With DFT (PBEsol), we obtain for a neutral potassium monovacancy (V$_{K}$) (19-fold site) in KGa$_{3}$ (F222, no. 22) (24-atom host supercell) an avg. 1NN radial relaxation around the defect (+ outward, − inward) of -0.071 Å and a max. displacement of host atoms of 0.676 Å.
With r2SCAN meta-GGA, we obtain for a neutral scandium monovacancy (V$_{Sc}$) (5-fold site) in Sc$_{3}$Pd$_{2}$ (R-3, no. 148) (30-atom host supercell) an avg. 1NN radial relaxation around the defect (+ outward, − inward) of -0.208 Å and a max. displacement of host atoms of 0.483 Å.
With r2SCAN meta-GGA, we obtain for a neutral Au vacancy in Zr3Pt2AuAl3 (P31m) (54-atom cell) an avg. 1NN radial relaxation around the defect (+ outward, − inward) of -0.095 Å and a max. displacement of host atoms of 0.125 Å.
Calculations on a neutral selenium monovacancy (V$_{Se}$) (6-fold site) in Sn$_{3}$Se$_{4}$ (R-3m, no. 166) (28-atom host supercell) with r²SCAN+rVV10 yield an avg. 1NN radial relaxation around the defect (+ outward, − inward) of -0.104 Å and a max. displacement of host atoms of 0.218 Å.